DFT results

We ran PBE0@PBE on hexagonal MoSeTe [P-6m2, No. 187] (-1% biaxial strain in the (0001) plane) and found that its calculated minimum direct band gap is 2.032 eV.